Computed values

LDA predicts that magnesium- and silicon-codoped wurtzite AlN, with 8.33% and 8.33% of cation sites occupied, respectively ((0001) thin film under 0% biaxial strain, one quasirandom Al$_{40}$Mg$_4$Si$_4$N$_{48}$ supercell) (remark: the same calculation in r2SCAN+rVV10 missed its lab check) has an ion-clamped dielectric constant perpendicular to c of 4.48 and an ε$_{zz}$^∞ (z ∥ c) of 4.72.

r2SCAN+rVV10 predicts that Be/O co-substituted wurtzite AlN (2.08% of cation sites Be, 2.08% of anion sites O) (fully relaxed, single Al$_{47}$BeN$_{47}$O SQS) (remark: this method missed its lab check) has an ion-clamped dielectric constant perpendicular to c of 4.16 and an ε$_{zz}$^∞ (z ∥ c) of 4.35.

r2SCAN+rVV10 predicts that magnesium- and titanium-codoped wurtzite AlN, with 16.7% and 16.7% of cation sites occupied, respectively ((0001) thin film under -2% biaxial strain, one quasirandom Al$_{32}$Mg$_8$Ti$_8$N$_{48}$ supercell) (remark: this method missed its lab check) has an ion-clamped dielectric constant perpendicular to c of 4.93 and an ε$_{zz}$^∞ (z ∥ c) of 5.22.

HSE06 predicts that Hf/C co-substituted wurtzite Al$_{0.67}$Sc$_{0.33}$N (4.17% of cation sites Hf, 4.17% of anion sites C) (fully relaxed, single Al$_{30}$Sc$_{16}$Hf$_2$C$_2$N$_{46}$ SQS) (remark: the same calculation in r2SCAN+rVV10 missed its lab check) has an ion-clamped dielectric constant perpendicular to c of 4.97 and an ε$_{zz}$^∞ (z ∥ c) of 5.27.

r2SCAN gives wz-GaN with a cation-site In concentration of 16.7% ((0001) thin film under +3% biaxial strain, one quasirandom Ga$_{40}$In$_8$N$_{48}$ supercell) (remark: the same calculation in r2SCAN+rVV10 missed its lab check) an ion-clamped dielectric constant perpendicular to c of 6.06 and an ε$_{zz}$^∞ (z ∥ c) of 6.01.

r2SCAN predicts that wz-GaN with a cation-site Yb concentration of 25% (fully relaxed, single Ga$_{36}$Yb$_{12}$N$_{48}$ SQS) (remark: the same calculation in r2SCAN+rVV10 missed its lab check) has an ion-clamped dielectric constant perpendicular to c of 5.72 and an ε$_{zz}$^∞ (z ∥ c) of 5.84.

r2SCAN+rVV10 gives zinc- and tungsten-codoped wurtzite AlN, with 25% and 8.33% of cation sites occupied, respectively (fully relaxed, single Al$_{32}$Zn$_{12}$W$_4$N$_{48}$ SQS) (remark: this method missed its lab check; the gap is narrow, which makes responses unsure) an ion-clamped dielectric constant perpendicular to c of 5.67 and an ε$_{zz}$^∞ (z ∥ c) of 5.83.

PBEsol predicts that wz-GaN with a cation-site Yb concentration of 8.33% (fully relaxed, single Ga$_{44}$Yb$_4$N$_{48}$ SQS) (remark: the same calculation in r2SCAN+rVV10 missed its lab check) has an ion-clamped dielectric constant perpendicular to c of 6.01 and an ε$_{zz}$^∞ (z ∥ c) of 6.20.

LDA predicts that Y-doped wurtzite AlN (25% of cations replaced), dopants in full columns along [0001] (Al$_{36}$Y$_{12}$N$_{48}$ cell at its equilibrium lattice parameters) (remark: the same calculation in r2SCAN+rVV10 missed its lab check) has an ion-clamped dielectric constant perpendicular to c of 5.41 and an ε$_{zz}$^∞ (z ∥ c) of 5.35.

PBEsol predicts that wz-GaN with a cation-site La concentration of 16.7% ((0001) thin film under +2% biaxial strain, one quasirandom Ga$_{40}$La$_8$N$_{48}$ supercell) (remark: the same calculation in r2SCAN+rVV10 missed its lab check) has an ion-clamped dielectric constant perpendicular to c of 6.98 and an ε$_{zz}$^∞ (z ∥ c) of 6.95.

r2SCAN predicts that wz-GaN with a cation-site Sc concentration of 50% ((0001) thin film under +1% biaxial strain, one quasirandom Ga$_{24}$Sc$_{24}$N$_{48}$ supercell) (remark: the same calculation in r2SCAN+rVV10 missed its lab check) has an ion-clamped dielectric constant perpendicular to c of 5.91 and an ε$_{zz}$^∞ (z ∥ c) of 6.16.

r2SCAN+rVV10 gives wz-Al$_{0.75}$Sc$_{0.25}$N with a cation-site In concentration of 8.33% (fully relaxed, single Al$_{32}$Sc$_{12}$In$_4$N$_{48}$ SQS) (remark: this method missed its lab check) an ion-clamped dielectric constant perpendicular to c of 4.97 and an ε$_{zz}$^∞ (z ∥ c) of 5.19.

r2SCAN+rVV10 gives wz-Al$_{0.75}$Sc$_{0.25}$N with a cation-site La concentration of 4.17% (fully relaxed, single Al$_{34}$Sc$_{12}$La$_2$N$_{48}$ SQS) (remark: this method missed its lab check) an ion-clamped dielectric constant perpendicular to c of 5.05 and an ε$_{zz}$^∞ (z ∥ c) of 5.19.

PBEsol predicts that wz-ZnO with a cation-site Mg concentration of 25% (fully relaxed, single Zn$_{36}$Mg$_{12}$O$_{48}$ SQS) (remark: the same calculation in r2SCAN+rVV10 missed its lab check) has an ion-clamped dielectric constant perpendicular to c of 4.30 and an ε$_{zz}$^∞ (z ∥ c) of 4.40.

r2SCAN predicts that wurtzite GaN with Mg on 8.33% of the cation sites and Si on 8.33% of the cation sites ((0001) film at -2% biaxial strain, one quasi-random Ga40Mg4Si4N48 cell) (remark: the same calculation in r2SCAN+rVV10 missed its lab check) has an ion-clamped dielectric constant perpendicular to c of 5.07 and an ε$_{zz}$^∞ (z ∥ c) of 5.38.

LDA predicts that wurtzite Al0.67Sc0.33N with Y on 8.33% of the cation sites ((0001) film at 0% biaxial strain, one quasi-random Al28Sc16Y4N48 cell) (remark: the same calculation in r2SCAN+rVV10 missed its lab check) has an ion-clamped dielectric constant perpendicular to c of 5.66 and an ε$_{zz}$^∞ (z ∥ c) of 5.90.

r2SCAN+rVV10 predicts that calcium- and zirconium-codoped wurtzite AlN, with 4.17% and 4.17% of cation sites occupied, respectively (fully relaxed, single Al$_{44}$Ca$_2$Zr$_2$N$_{48}$ SQS) (remark: this method missed its lab check) has an ion-clamped dielectric constant perpendicular to c of 4.43 and an ε$_{zz}$^∞ (z ∥ c) of 4.63.

LDA gives calcium- and silicon-codoped wurtzite AlN, with 8.33% and 8.33% of cation sites occupied, respectively ((0001) thin film under -1% biaxial strain, one quasirandom Al$_{40}$Ca$_4$Si$_4$N$_{48}$ supercell) (remark: the same calculation in r2SCAN+rVV10 missed its lab check) an ion-clamped dielectric constant perpendicular to c of 4.63 and an ε$_{zz}$^∞ (z ∥ c) of 4.85.

PBEsol predicts that magnesium- and zirconium-codoped wurtzite AlN, with 16.7% and 16.7% of cation sites occupied, respectively ((0001) thin film under -1% biaxial strain, one quasirandom Al$_{32}$Mg$_8$Zr$_8$N$_{48}$ supercell) (remark: the same calculation in r2SCAN+rVV10 missed its lab check) has an ion-clamped dielectric constant perpendicular to c of 5.39 and an ε$_{zz}$^∞ (z ∥ c) of 5.65.

HSE06 predicts that magnesium- and titanium-codoped wurtzite AlN, with 4.17% and 4.17% of cation sites occupied, respectively (fully relaxed, single Al$_{44}$Mg$_2$Ti$_2$N$_{48}$ SQS) (remark: the same calculation in r2SCAN+rVV10 missed its lab check) has an ion-clamped dielectric constant perpendicular to c of 4.27 and an ε$_{zz}$^∞ (z ∥ c) of 4.48.

r2SCAN+rVV10 predicts that wz-Al$_{0.67}$Sc$_{0.33}$N with a cation-site Ga concentration of 16.7% ((0001) thin film under 0% biaxial strain, one quasirandom Al$_{24}$Sc$_{16}$Ga$_8$N$_{48}$ supercell) (remark: this method missed its lab check) has an ion-clamped dielectric constant perpendicular to c of 5.16 and an ε$_{zz}$^∞ (z ∥ c) of 5.39.

LDA gives wurtzite ZnO with indium substituted on 12.5% of cation sites and a compensating cation-vacancy concentration of 6.25% of cation sites (fully relaxed, single Zn$_{39}$In$_6$O$_{48}$ SQS) (remark: the same calculation in r2SCAN+rVV10 missed its lab check; the gap is narrow, which makes responses unsure) an ion-clamped dielectric constant perpendicular to c of 5.28 and an ε$_{zz}$^∞ (z ∥ c) of 5.24.

r2SCAN+rVV10 gives wz-AlN with a cation-site Yb concentration of 16.7% (fully relaxed, single Al$_{40}$Yb$_8$N$_{48}$ SQS) (remark: this method missed its lab check) an ion-clamped dielectric constant perpendicular to c of 4.63 and an ε$_{zz}$^∞ (z ∥ c) of 4.80.

r2SCAN gives Al$_{0.75}$Sc$_{0.25}$N in the wurtzite structure with 2.08% C and 2.08% O anion substitution (fully relaxed, single Al$_{36}$Sc$_{12}$CN$_{46}$O SQS) (remark: the same calculation in r2SCAN+rVV10 missed its lab check) an ion-clamped dielectric constant perpendicular to c of 4.79 and an ε$_{zz}$^∞ (z ∥ c) of 5.10.